Calculated properties

Compound  Symmetry  System  Method  Remark  Result
ZrP  R3m  neutral P vacancy (site 2 of 2), 28-atom cell, P-rich  DFT (LDA)  doubtful: it includes the strain energy of another functional's geometry  formation energy 4.3 eV
monoclinic Ta<sub>5</sub>Mo  C2/m  -  DFT-PBEsol  -  density of states within about 0.2 eV of the Fermi energy 1.113 states/eV per atom; G<sub>VRH</sub> 69.09 GPa; modulus of elasticity (Hill average) 187.4 GPa; ν<sub>H</sub> 0.356; longitudinal wave velocity of the polycrystalline aggregate 4.382 km/s; transverse elastic wave velocity in the polycrystal 2.072 km/s
monoclinic Sn<sub>3</sub>Ge<sub>4</sub>Se<sub>2</sub>Te<sub>5</sub>  Cm  neutral tin antisite on the selenium site (Sn<sub>Se</sub>) (next to 3 Ge and 3 Sn), supercell size: 42 atoms, reference: pure elements  DFT-r2SCAN  -  formation energy 1.6 eV
RaTe  -  (110)-oriented film, thickness ≈ 13 Å  DFT-r2SCAN  -  calculated bandgap energy 1.7 eV
tetragonal LaIr<sub>2</sub>B<sub>2</sub>N  I4/mmm  -  DFT-r2SCAN  -  density of states within about 0.4 eV of the Fermi energy 0.172 states/eV per atom
MgHf4InN2  P-6m2  -  DFT-PBEsol  -  average volume per atom 17 Å3/atom
thortveitite (Sc<sub>2</sub>Si<sub>2</sub>O<sub>7</sub>)  -  indium at the silicon position (In<sub>Si</sub>), 1 in every 8 substituted  DFT-PBEsol  -  net spin magnetic moment per cell 1 μ_B; largest local magnetic moment (spin contribution) 0.138 μ_B
trigonal Cu<sub>2</sub>Al<sub>3</sub>  P-3m1  hafnium at the copper position (Hf<sub>Cu</sub>), 1 in every 12 substituted  v2-sregTM  -  density of states within about 0.4 eV of the Fermi energy 0.294 states/eV per atom